## SnGe2S3 (P3m1), (11-20) surface, 7.7 Å film
DFT-PBEsol results
γ$_{surf}$: 0.3 J m-2

## (11$\bar{2}$0)-oriented ordered Ta$_{0.5}$Nb$_{0.5}$C surface (#187), film thickness 3.7 Å
DFT-PBEsol results
γ$_{surf}$: 2.4 J m-2

## (100)-oriented AuCuSn$_2$ surface (#58), film thickness 10.5 Å
revPBE results
remark: doubtful: it includes the strain energy of another functional's geometry
γ$_{surf}$: 0.7 J m-2

## (11$\bar{2}$0)-oriented In$_2$AlPAs$_2$ surface (#156), film thickness 8.4 Å
MACE-MPA-0 (machine-learned potential) results
γ$_{surf}$: 0.5 J m-2

## (001)-oriented body-centered tetragonal indium surface, film thickness 6.8 Å
DFT (LDA) results
remark: doubtful: it includes the strain energy of another functional's geometry
γ$_{surf}$: 0.5 J m-2
lab value: In (I4/mmm): mean surface energy 0.6 J/m²

## GaAlAs2 (P3m1), (11-20) surface, 4.0 Å film
DFT-PBE results
remark: doubtful: it includes the strain energy of another functional's geometry
γ$_{surf}$: 0.5 J m-2

## potassium tetrachloroaurate (I4/mcm), (100) slab, 7.1 Å slab
PW91 results
remark: doubtful: it includes the strain energy of another functional's geometry
γ$_{surf}$: 0.1 J m-2

## (110)-oriented NiCu$_2$Al surface (#216), film thickness 10.1 Å
SevenNet-0 (machine-learned potential) results
γ$_{surf}$: 1.4 J m-2

## (110)-oriented Nb$_2$W$_3$ surface (#12), film thickness 12.8 Å
AM05 results
remark: doubtful: it includes the strain energy of another functional's geometry
γ$_{surf}$: 3.6 J m-2

## (11$\bar{2}$0)-oriented ScInO$_3$ surface (#161), film thickness 8.1 Å
MACE-MPA-0 (machine-learned potential) results
γ$_{surf}$: 1.3 J m-2

## (111)-oriented NiTi$_2$ surface (#225), film thickness 13.3 Å
DFT-PBE results
remark: doubtful: it includes the strain energy of another functional's geometry
γ$_{surf}$: 1.5 J m-2

## Fe2PtNi (Pmmm), (110) surface, 6.4 Å film
DFT-PBEsol results
γ$_{surf}$: 2.2 J m-2